Calculated properties

With r2SCAN+SOC, we obtain for Hg2PoTe (P4/mmm) (under uniaxial strain of +3% in the [110] direction) a density of states within about 0.2 eV of the Fermi level of 0.567 states/eV per atom, a mean Fermi velocity of 6.734 10⁵ m/s and a uniaxial stress, positive in tension of 1.486 GPa.
Calculations on Nb2PdS6 (C2/m) (biaxially strained by +1.2% in the (010) plane) with rVV10 yield a density of states within about 0.2 eV of the Fermi level of 0.178 states/eV per atom, an energy relative to the unstrained cell of 2.035 meV/atom and a mean in-plane stress, positive in tension of 1.312 GPa.
With PBEsol, we obtain for CaSb2RuO6 (R3) (under uniaxial strain of -3% in the [0001] direction) a density of states within about 0.2 eV of the Fermi level of 0.436 states/eV per atom, a spin polarisation near the Fermi level of -85.82 %, a largest spin moment on one atom of 1.086 μB, an energy relative to the unstrained cell of 1.799 meV/atom and a uniaxial stress, positive in tension of -1.401 GPa.
Calculations on Al2CoIr (P4/mmm) (biaxially strained by +1% in the (001) plane) with HSE06 yield a density of states within about 0.2 eV of the Fermi level of 0.186 states/eV per atom, a spin polarisation near the Fermi level of 7.69 % and a largest spin moment on one atom of 0.967 μB.
Calculations on CoHoC (P4_2/mmc) with PBEsol+SOC yield a density of states within about 0.2 eV of the Fermi level of 1.635 states/eV per atom, a largest spin moment on one atom of 3.585 μB and a largest orbital moment on one atom, in size of 4.020 μB.
With HSE06, we obtain for NbHfPb2Se6 (P4/mmm) a density of states within about 0.2 eV of the Fermi level of 0.308 states/eV per atom.
Calculations on SnCd3Te4 (Pm-3m) ([110]–[001] shear strain: +0.75%) with rSCAN yield a density of states within about 0.2 eV of the Fermi level of 0.176 states/eV per atom, an energy relative to the unstrained cell of 0.108 meV/atom and a shear stress of 0.159 GPa.
With PBEsol, we obtain for In2Au3 (P-3m1) (biaxially strained by -0.8% in the (10-10) plane) a density of states within about 0.2 eV of the Fermi level of 0.269 states/eV per atom, an energy relative to the unstrained cell of -0.143 meV/atom and a mean in-plane stress, positive in tension of -0.109 GPa.
Calculations on Ti4GaSn (P-6m2) with LAK yield a density of states within about 0.2 eV of the Fermi level of 0.857 states/eV per atom.
Calculations on Pd5Co (C2/m) with LDA yield a density of states within about 0.2 eV of the Fermi level of 1.393 states/eV per atom, a spin polarisation near the Fermi level of -46.61 % and a largest spin moment on one atom of 2.086 μB.
With revTPSS, we obtain for Ti5C4N (Immm) (biaxially strained by +2.25% in the (010) plane) a density of states within about 0.2 eV of the Fermi level of 0.207 states/eV per atom.
With r2SCAN+rVV10, we obtain for AlMn6Ge (P-6m2) (remark: not the ground state) a density of states within about 0.2 eV of the Fermi level of 0.670 states/eV per atom, a spin polarisation near the Fermi level of -35.17 % and a largest spin moment on one atom of 3.482 μB.
With WC, we obtain for RhCuAl3 (I4mm) a density of states within about 0.2 eV of the Fermi level of 0.388 states/eV per atom.
With r2SCAN, we obtain for LaPdCuZn (R3m) a density of states within about 0.2 eV of the Fermi level of 0.581 states/eV per atom and a mean Fermi velocity of 5.150 10⁵ m/s.
With PBEsol, we obtain for Hf2B3C (Imm2) (under uniaxial strain of -1% in the [010] direction) a density of states within about 0.2 eV of the Fermi level of 0.281 states/eV per atom, an energy relative to the unstrained cell of 0.862 meV/atom and a uniaxial stress, positive in tension of -2.913 GPa.
Calculations on PdTeI2 (P21/m) with rev-vdW-DF2 (remark: doubtful: this method may have relaxed the cell to another structure than the given one) yield a density of states within about 0.2 eV of the Fermi level of 0.109 states/eV per atom.
With r2SCAN, we obtain for Mg3Ga2NiLu3 (P-62m) (remark: doubtful) a density of states within about 0.2 eV of the Fermi level of 0.522 states/eV per atom.
With r2SCAN, we obtain for GeBi2Se2Te2 (R-3m) a density of states within about 0.2 eV of the Fermi level of 0.399 states/eV per atom.
With SCAN+rVV10, we obtain for CuPdPtCo (F-43m) a density of states within about 0.2 eV of the Fermi level of 0.712 states/eV per atom, a mean Fermi velocity of 3.244 10⁵ m/s, a spin polarisation near the Fermi level of -72.49 % and a largest spin moment on one atom of 2.241 μB.
With WC, we obtain for TiErSi (P4/nmm) (biaxially strained by +2.4% in the (110) plane) (remark: doubtful) a density of states within about 0.2 eV of the Fermi level of 6.208 states/eV per atom.
With SCAN, we obtain for Co3Ta4 (P6/mmm) a density of states within about 0.2 eV of the Fermi level of 0.895 states/eV per atom.
With GAM, we obtain for V2MgB6 (P6/mmm) a density of states within about 0.2 eV of the Fermi level of 0.261 states/eV per atom.
With r2SCAN, we obtain for TiMo2Ru3 (P-6m2) a density of states within about 0.2 eV of the Fermi level of 1.143 states/eV per atom.
With optB88-vdW, we obtain for CaIrGeSn (Cmc2_1) (2 GPa) a density of states within about 0.2 eV of the Fermi level of 0.397 states/eV per atom.
Calculations on CoNbSe2 (P-4m2) (biaxially strained by +2.4% in the (001) plane) with r2SCAN+rVV10 yield a density of states within about 0.2 eV of the Fermi level of 0.514 states/eV per atom, a mean Fermi velocity of 2.421 10⁵ m/s, a spin polarisation near the Fermi level of 15.04 %, a largest spin moment on one atom of 1.453 μB, an orbital moment of the most magnetic element of 0.050 μB and an energy relative to the unstrained cell of 10.27 meV/atom.
With optB86b-vdW, we obtain for In4SeS2 (R-3m) (remark: doubtful) a density of states within about 0.2 eV of the Fermi level of 0.389 states/eV per atom.
With OFR2, we obtain for InPd4Sn (Cmmm) a density of states within about 0.2 eV of the Fermi level of 0.393 states/eV per atom.
Calculations on HfIrPd (Cmcm) with WC yield a density of states within about 0.2 eV of the Fermi level of 0.562 states/eV per atom.
With PBEsol+D3, we obtain for BiCuCa (P6_3mc) a density of states within about 0.2 eV of the Fermi level of 0.071 states/eV per atom.
With r2SCAN-L, we obtain for C15 Co2Nb (Fd-3m) (-3.6% axial strain along [111] at fixed cross-section) a density of states within about 0.2 eV of the Fermi level of 1.517 states/eV per atom, an energy relative to the unstrained cell of 24.94 meV/atom and a uniaxial stress, positive in tension of -17.63 GPa.
Calculations on Ga2Cr5Ti (P-4m2) (under uniaxial strain of +3% in the [100] direction) with optB88-vdW yield a density of states within about 0.2 eV of the Fermi level of 0.813 states/eV per atom.
With LDA, we obtain for NbS (P-6m2) (+1% biaxial strain in the (10-10) plane) a density of states within about 0.2 eV of the Fermi level of 0.641 states/eV per atom and a mean Fermi velocity of 5.571 10⁵ m/s.